Computed values

Crystal	Symmetry	Case	Functional	Electron effective mass [m_e]	measured
Ga2NCl	P-6m2	-	r2SCAN+rVV10	0.63	-
Ga4TeSeS2	P3m1	-	LDA	0.11	-
orthorhombic tridymite (silicon(IV) oxide)	#20	under uniaxial strain of +3% in the [010] direction	r2SCAN	0.56	SiO2 (amorphous): electron mass 0.5 m_e (film, tunnelling effective mass, thermally grown thin oxide, Fowler-Nordheim tunnelling)
orthorhombic Hg₂PbS₅Zn₂	#44	-	revTPSS	0.44	-